{"formula": "Y2Ag2Zn3", "sg": "C2/m", "xc": "r2SCAN", "unscreened plasma energy of free electrons [eV]": 3.89, "least unscreened plasma energy over polarisations [eV]": 3.28, "lowest plasmon [eV]": 11.87, "plasmonic quality −ε1/ε2 at 633 nm": 0.85, "sunlight absorbed by an opaque piece [%]": 33, "daylight through a 10 nm film [%]": 36}
{"formula": "HfTi2NiPd3As4", "sg": "Pm, #6", "xc": "r2SCAN", "field gradient Vzz (Hf) [×10²¹ V/m²]": -12.7, "field gradient's asymmetry (Hf)": 0.07, "quadrupole coupling size (Hf) [MHz]": 1034, "highest NQR line (Hf) [MHz]": 221, "field gradient Vzz (Ni) [×10²¹ V/m²]": -2.42, "field gradient's asymmetry (Ni)": 0.68}